| crystal | space group | case | method | remark | result |
|---|---|---|---|---|---|
| PdNiO2 | R-3m | +0.5% biaxial strain in the (0001) plane | PBEsol | - | DOS within ~0.2 eV of E_F 0.617 states/eV per atom; mean Fermi velocity ⟨v_F⟩ 3.095 10⁵ m/s; strain energy 0.520 meV/atom; mean biaxial stress (tension positive) 1.524 GPa |
| monoclinic NbTi3Si4 | No. 6 | - | PBEsol | without LO-TO splitting | ω_max(Γ) 464 1/cm |